Computed values

r2SCAN+rVV10 gives the reaction AlCl3 → AlCl2* + Cl* at a full inhibitor layer of aniline (bound by aniline → C6H6N* + ½ H2; 2.0 per nm²), less one molecule per cell, on bare W(110) slab (1.48 nm² periodic slab model) a transition-state Bader charge of the reacting W atom of 0.08 e, a transition-state Bader charge of the reacting Al atom of 1.77 e and a transition-state Bader charge of the reacting Cl atom of -0.71 e.